formula	space group	system	functional	remark	result
unmodified copper (110)	-	ordered monolayer of the carboxylic acid C5H10O2 (R-COOH → RCOO* + ½ H2, R = butyl)	optB88-vdW on rev-vdW-DF2 geometries	this kind of calculation missed its lab check	surface coverage that minimizes the energy per molecule (out of 3.72, 4.46 and 5.58) 4.46 molecules/nm²
amorphous In-Ga-Zn oxide (In:Ga:Zn = 1:3:6)	-	Zn atom (bonded to 4 O; 3.15 Å from the defect) at an O vacancy holding two H (charge +2; as one H on metal and a hydroxyl; the missing O was bonded to 3 In and 1 Zn; nearest metals In at 2.2 Å, In at 2.4 Å, Zn at 2.5 Å, In at 3.1 Å and In at 3.2 Å)	DFT (r2SCAN)	such values missed their lab check; a learned potential made the glass	C_Q (e²qQ/h) of ⁶⁷Zn 17.9 MHz; η (EFG) 0.43
Cl-doped amorphous In-Ga-O (one Cl_O, In:Ga = 1:2)	-	-	HSE06 (relaxed in HSE06)	a learned potential made the glass; not checked against measurements	standard deviation over sites of the Fermi level, counted upwards from the conduction band minimum, at which the ion takes two electrons and parts into a neutral O vacancy and a distant ion (charge +1) 0.38 eV
all-amorphous HfO2-on-InGaZn4O7 stack	-	O atom (bonded to 1 H at 0.99 Å, 1 Zn at 2.01 Å and 1 In at 2.10 Å; bonded to the added H; 5.0 Å into the amorphous InGaZn4O7 from the interface) at Hf on Zn's site with added H (charge +3; 3.5 Å into the amorphous InGaZn4O7 from the interface) in a stack	PBEsol ΔSCF on HSE06 geometries	atoms' shifts narrowly missed their lab check; one small model of the interface; includes a wider rearrangement of the stack	O 1s binding energy shift relative to the average inside the defect-free amorphous InGaZn4O7 1.06 eV; ΔE_init(O 1s) relative to the mean binding energy inside defect-free a-InGaZn4O7 0.49 eV; O 1s final-state shift, referenced to the mean peak position in the interior of the pristine amorphous InGaZn4O7 0.57 eV
amorphous Ga-Zn oxide (Ga:Zn = 1:1)	-	O atom (bonded to 2 Ga and 2 Zn; to 2 Ga and 1 Zn without the defect; 2.96 Å from the defect) at an O vacancy (charge 0; the missing O was bonded to 2 Ga and 1 Zn; nearest metals Ga at 1.6 Å, Zn at 1.7 Å, Ga at 2.8 Å, Zn at 3.0 Å and Ga at 3.2 Å)	HSE06 on r2SCAN geometries	such values missed their lab check; a learned potential made the glass	NQCC C_Q for ¹⁷O 5.44 MHz
reaction Cu(dmap)2* → Cu(CH3N(CH2)CH2CH(CH3)O)(dmap)* + H* on Al/Cu-terminated θ-CuAl2(101)	-	dmap: 1-dimethylamino-2-propoxide	harmonic transition-state theory on r2SCAN+rVV10//rev-vdW-DF2	the same calculation in rev-vdW-DF2 missed its lab check on barriers; the surface itself rearranges; it probably has a faster way to split	log10 of the reverse rate coefficient in s⁻¹ per surface site at 300 °C, for unit coverages of the reacting species -3.7
hexagonal palladium silicide (Pd2Si)	P-62m, #189	Na_Si, energetically preferred site among the inequivalent ones	DFT (r2SCAN)	not checked against measurements	Na impurity formation energy, referenced to bulk Na and bulk Si 1.73 eV
5-layer stack of InSe in AbbA BccB CaaC BccB AbbA stacking	-	stacking sequence read from the bottom up, capital letters denote anions	rev-vdW-DF2 with spin-orbit coupling	not checked against measurements	difference in mean electrostatic potential at the atomic sites (layer 2 minus layer 1, counted from the bottom) 12.4 mV; difference in mean electrostatic potential at the atomic sites (layer 3 minus layer 2, counted from the bottom) -7.3 mV; difference in mean electrostatic potential at the atomic sites (layer 4 minus layer 3, counted from the bottom) 7.3 mV; difference in mean electrostatic potential at the atomic sites (layer 5 minus layer 4, counted from the bottom) -12.4 mV